At the r²SCAN level, C on B's site next to a vacancy of N in h-BN (P63/mmc) (at the measured lattice, charge 0) (remark: such values missed their lab check, which had only other elements) shows an initial-state B 1s core-level shift (CLS) in binding energy vs. pristine bulk, mean over 2 atoms 3.9 Å from the defect centre of 0.37 eV.